Simulation summary

Within r2SCAN meta-GGA, trigonal silver aluminum gallium oxide (Ag2AlGaO4) [P-3m1, No. 164] (superlattice with a 1 + 1 repeat) is found to have a volume per atom of 11.5 Å³/atom.